Simulation summary

Within the learned potential PET-MAD, at its own relaxed structure and not DFT's, ZrPdSiTe in P4/nmm is found to have a MLIP-optimized volume of 19.26 Å³/atom, a MLIP formation energy of the MLIP-relaxed structure of -0.600 eV/atom and an energy relative to competing phases after MLIP-only relaxation of 331 meV/atom. VMnCo2C (vanadium manganese cobalt carbide) in P4/mmm was studied in a learned potential, which relaxed it where DFT didn't, where its MLIP-optimized volume equals 10.77 Å³/atom, its MLIP formation energy of the MLIP-relaxed structure equals -0.132 eV/atom and its energy relative to competing phases after MLIP-only relaxation equals 119 meV/atom. Within the learned potential PET-MAD, at its own relaxed structure and not DFT's, K3LiPbO4 (potassium lithium lead oxide) in P-1 is found to have a MLIP-optimized volume of 18.97 Å³/atom, a MLIP formation energy of the MLIP-relaxed structure of -1.479 eV/atom and an energy relative to competing phases after MLIP-only relaxation of 38 meV/atom. CrAsO5 in Cc was studied in a learned potential, which relaxed it where DFT didn't, where its MLIP-optimized volume equals 13.74 Å³/atom, its MLIP formation energy of the MLIP-relaxed structure equals -1.537 eV/atom and its energy relative to competing phases after MLIP-only relaxation equals 38 meV/atom. KScTi2O6 (potassium scandium titanium oxide) in Pc was studied in a learned potential, which relaxed it where DFT didn't, where its MLIP-optimized volume equals 11.29 Å³/atom, its MLIP formation energy of the MLIP-relaxed structure equals -3.213 eV/atom and its energy relative to competing phases after MLIP-only relaxation equals 92 meV/atom. Within the learned potential PET-MAD, at its own relaxed structure and not DFT's, KPt2Be4Se2 (potassium platinum beryllium selenide) in P4/mmm is found to have a MLIP-optimized volume of 16.43 Å³/atom, a MLIP formation energy of the MLIP-relaxed structure of -0.675 eV/atom and an energy relative to competing phases after MLIP-only relaxation of 254 meV/atom. the Mn-Pt-Be compound MnPtBe in P-62m was studied in a learned potential, which relaxed it where DFT didn't, where its MLIP-optimized volume equals 12.57 Å³/atom, its MLIP formation energy of the MLIP-relaxed structure equals -0.527 eV/atom and its energy relative to competing phases after MLIP-only relaxation equals 9 meV/atom. BaVNiAs2 in P4/nmm was studied in the learned potential PET-OMATPES, at its own relaxed structure and not DFT's, where its MLIP-optimized volume equals 21.35 Å³/atom, its MLIP formation energy of the MLIP-relaxed structure equals -0.819 eV/atom and its energy relative to competing phases after MLIP-only relaxation equals 9 meV/atom.